Computed values

PBEsol+SOC run on orthorhombic SnGe5Si2 in No. 38, neutral V_Ge defect (site 3 of 4), relative to the pure elements, supercell of 32 atoms (remark: doubtful: it includes the strain energy of another functional's geometry) finished: formation energy E_f = 1.15 eV
r²SCAN+rVV10 run on trigonal PtSeTe in No. 156, neutral V_Se defect (site 4 of 4), relative to the pure elements, supercell of 36 atoms finished: formation energy E_f = 1.91 eV